First-principles data

| Formula | Space group | Theory | Remark | Top optical phonon [cm⁻¹] |
|---|---|---|---|---|
| RhScLiSb | F-43m, #216 | HSE06 | without LO-TO splitting | 380 |